Simulation summary

formula & space group & case & functional & average DOS within approximately ±0.4 eV of the Fermi level [states/eV per atom] & spin polarization around the Fermi energy [%] & total magnetization of the cell [μB] & largest atomic spin magnetic moment [μB] \\
\hline
tetragonal cesium iron arsenide (CsFe$_2$As$_2$) & I4/mmm & $\mathrm{Si_{As}}$ center, 1 in 10 & PBEsol & 0.810 & -56.14 & 8.258 & 1.342 \\